Simulation summary

formula  case  method  remark  ¹⁷O quadrupolar coupling constant C_Q [MHz]
melt-quenched amorphous InGaZnO$_{4}$ (quench rate 3 K/ps)  O atom (bonded to 1 In, 1 Ga and 2 Zn; 2.82 Å from the defect) (the lower in coupling of 2 such) at an O vacancy holding one H (charge -1; as H on metal; the missing O was bonded to 1 In, 1 Ga and 2 Zn; nearest metals Ga at 1.2 Å, Ga at 1.7 Å, Ga at 2.8 Å, Zn at 3.0 Å and In at 3.3 Å)  HSE06 on r²SCAN geometries  such values missed their lab check; a learned potential made the glass; it may ionize in a larger cell; metals trap two of the electrons, and in HSE06 such forms are almost never as stable as charge +1; the sign means little, as η is near 1  -1.48